{"formula": "CH3CHO* → CH3CO* + H* on Pt(111)", "xc": "RPBE//rev-vdW-DF2", "energy of the transition state relative to the gas-phase reactant [eV]": 0.47}
{"formula": "the reaction HCOOH* → CHOH* + O* on Ir(211) precovered with 1.8 CH2CHCH2 per nm²", "case": "1.09 nm² cell", "xc": "RPBE//rev-vdW-DF2", "remark": "any barrier to entering the layer is left out", "energy of the transition state relative to the gas-phase reactant [eV]": 0.60}
{"formula": "the reaction SiCl3I* → SiCl2I* + Cl* on Sc/Si-terminated ScSi(010) (axes c < a < b)", "xc": "rev-vdW-DF2", "remark": "this method missed its lab check; it probably has a faster way to split; only an estimate, as no saddle converged; a reactant or product has no intact minimum", "energy of the transition state relative to the gas-phase reactant [eV]": -0.35}
{"formula": "reaction Co(Me-amd)2* → Co(Me-amd)* + Me-amd* on Co/Si-terminated CoSi(100) precovered with 14.1 Si per nm²", "case": "1.56 nm² cell, Me-amd: N,N'-dimethylacetamidinate", "xc": "RPBE//rev-vdW-DF2", "remark": "the barrier may be far too high, as the path may not begin at the reactant's lowest pose; the surface itself rearranges; the saddle is mainly another motion than the bond's breaking; DFT didn't follow the whole path", "energy of the transition state relative to the gas-phase reactant [eV]": -0.16}
{"formula": "reaction Ru(dmbd)(CO)3* → Ru(CH3C(CH)C(CH2)CH3)(CO)3* + H* on Ru(10-15) precovered with 11.8 H per nm²", "case": "1.69 nm² cell, dmbd: 2,3-dimethylbutadiene", "xc": "optB88-vdW//rev-vdW-DF2", "remark": "the same calculation in rev-vdW-DF2 missed its lab check on clean surfaces' barriers", "energy of the transition state relative to the gas-phase reactant [eV]": -1.50}
{"formula": "the reaction Rh(C2H4)2(acac)* → Rh(C2H4)(acac)* + C2H4* on Rh(211) precovered with 7.9 NH per nm²", "case": "1.78 nm² cell, acac: acetylacetonate", "xc": "RPBE//rev-vdW-DF2", "remark": "a lower path, on which other bonds change too, may exist", "energy of the transition state relative to the gas-phase reactant [eV]": 2.24}
{"formula": "the reaction Ru(Me-amd)2(CO)2* → Ru(CH3NC(CH3)NCH2)(Me-amd)(CO)2* + H* on Al-terminated RuAl(100) precovered with 22.3 Ru per nm²", "case": "1.61 nm² cell, Me-amd: N,N'-dimethylacetamidinate", "xc": "RPBE//rev-vdW-DF2", "remark": "the search may have missed a lower arrangement of the layer", "energy of the transition state relative to the gas-phase reactant [eV]": -2.59}
{"formula": "reaction Mo(CH2CHCH2)Cp(CO)2* → Mo(CH2CCH2)Cp(CO)2* + H* on Mo(321) precovered with 1.8 (Cp) per nm²", "case": "1.67 nm² cell", "xc": "RPBE//rev-vdW-DF2", "energy of the transition state relative to the gas-phase reactant [eV]": -0.16}
{"formula": "Ti(CH3)Cl3_ad → TiCl3_ad + CH3_ad on C-precovered Al3Ti(110) (Al-term., 10.7 C_ad/nm²)", "case": "1.4 nm² cell", "xc": "RPBE//rev-vdW-DF2", "remark": "the layer has a lower arrangement that the search missed; the surface itself rearranges; counts from the reactant's rearranged layer; the top may be too high, as its layer is in a higher form than the reactant's; may include a further rebuilding of the surface; any barrier to entering the layer is left out", "energy of the transition state relative to the gas-phase reactant [eV]": -1.85}
{"formula": "Al(CH3)2Cl_ad → Al(CH3)Cl_ad + CH3_ad on Br-precovered Al3Ta(110) (Al-term., 7.2 Br_ad/nm²)", "case": "1.4 nm² cell", "xc": "rev-vdW-DF2", "remark": "this method missed its lab check on clean surfaces' barriers; the barrier may be far too high, as the path may not begin at the reactant's lowest pose; the surface itself rearranges; counts from the reactant's rearranged layer; the top may be too high, as its layer is in a higher form than the reactant's; may include a further rebuilding of the surface", "energy of the transition state relative to the gas-phase reactant [eV]": 0.78}
{"formula": "decomposition of NiCl2* to NiCl* + Cl* over silicon-terminated NiSi2(111) with preadsorbed hydrogen (7.8 atoms/nm²)", "case": "1.15 nm² cell", "xc": "r²SCAN+rVV10//rev-vdW-DF2", "remark": "the same calculation in rev-vdW-DF2 missed its lab check on clean surfaces' barriers; the layer rearranges into a higher form than its reference, and a lower one may exist", "energy of the transition state relative to the gas-phase reactant [eV]": -1.60, "energy of the transition state less that on the clean surface, both relative to the gas [eV]": 1.24}
{"formula": "elementary step Si2Cl6* → SiCl2SiCl3* + Cl* on the Cl-precovered (7.8 per nm²) Si-terminated NbSi2(10-12) surface", "case": "1.53 nm² cell", "xc": "RPBE//rev-vdW-DF2", "remark": "the surface itself rearranges; counts from the reactant's rearranged layer; only an estimate, as no saddle converged", "energy of the transition state relative to the gas-phase reactant [eV]": 3.97}
{"formula": "Ni(iPr-amd)2* → Ni(CH3CH(CH3)NC(CH3)NC(CH3)CH3)(iPr-amd)* + H* on Al/Ni-terminated NiAl(110) with 1.8 CH3CH(CH2)CH3 per nm² preadsorbed", "case": "1.64 nm² cell, iPr-amd: N,N'-diisopropylacetamidinate", "xc": "rev-vdW-DF2", "remark": "this method missed its lab check on clean surfaces' barriers; any barrier to entering the layer is left out", "energy of the transition state relative to the gas-phase reactant [eV]": -0.53}
{"formula": "the reaction Co(CH2CHCH2)(CO)3* → Co(CH2CHCH2)(CO)2* + CO* on Si-terminated CoSi2(111) precovered with 5.4 CH3 per nm²", "case": "1.49 nm² cell", "xc": "optB88-vdW//rev-vdW-DF2", "remark": "the same calculation in rev-vdW-DF2 missed its lab check on clean surfaces' barriers; the surface itself rearranges; any barrier to entering the layer is left out; only an estimate, as no saddle converged", "energy of the transition state relative to the gas-phase reactant [eV]": -0.73}
{"formula": "decomposition of Rh(CH2CHCH2)(CO)2* to Rh(CH2CHCH)(CO)2* + H* over Al/Rh-terminated RhAl(110) in the presence of coadsorbed CH3CH(CH2)CH3 (2.0 nm⁻²)", "case": "1.01 nm² cell", "xc": "r²SCAN+rVV10//rev-vdW-DF2", "remark": "the same calculation in rev-vdW-DF2 missed its lab check on clean surfaces' barriers; the barrier may be too high, as the path starts above the reactants' lowest state", "energy of the transition state relative to the gas-phase reactant [eV]": -2.57, "energy of the transition state less that on the clean surface, both relative to the gas [eV]": -0.34}
{"formula": "reaction SiH3N(CH3)2* → N(CH3)2* + SiH3* on Si-terminated PtSi(011) (axes b < a < c) precovered with 3.8 PF3 per nm²", "case": "1.58 nm² cell", "xc": "RPBE//rev-vdW-DF2", "remark": "the barrier may be far too high, as the path may not begin at the reactant's lowest pose; counts from the reactant's rearranged layer; the top may be too high, as its layer is in a higher form than the reactant's; any barrier to entering the layer is left out", "energy of the transition state relative to the gas-phase reactant [eV]": 1.25}